DFT results

germanium-I, Sb_Ge–V_Ge, at the measured lattice, charge 0, spin 1/2, about Cs symmetry, nucleus: Ge with 3 Ge at 2.45 Å and 1 Sb at 2.66 Å, 6.06 Å from the atom with the most spin
functional: DD-PBE0 on HSE06 geometries
remark: the isotropic part lacks core polarization
isotropic ⁷³Ge hyperfine constant: -12.0 MHz
⁷³Ge anisotropic hf coupling A_aniso (A∥ = A_iso + 2A_aniso): -1.34 MHz

cubic diamond (carbon), Ge_C–N_C, charge 0, spin 1/2, about Cs symmetry, nucleus: Ge with 1 N at 1.73 Å and 3 C at 1.77 to 1.79 Å, part of the defect, 2.69 Å from the atom with the most spin
functional: r2SCAN on HSE06 geometries
remark: the isotropic part lacks core polarization
isotropic ⁷³Ge hyperfine constant: 0.34 MHz
⁷³Ge anisotropic hf coupling A_aniso (A∥ = A_iso + 2A_aniso): 0.27 MHz

alpha-Al2O3 (R-3c), C on Al's site next to Ge on Al's site, charge -1, spin 1/2, about C3 symmetry, nucleus: Ge with 3 O at 1.89 Å and 1 C at 1.91 Å, part of the defect and with the most spin
functional: r2SCAN on HSE06 geometries
remark: this charge is never the stable one; the isotropic part lacks core polarization
isotropic ⁷³Ge hyperfine constant: -852 MHz
⁷³Ge anisotropic hf coupling A_aniso (A∥ = A_iso + 2A_aniso): -20.9 MHz